Simulation summary

Al4As2InP3 [I-4m2, no. 119] / HSE06 / effective mass of electrons 0.38 m_e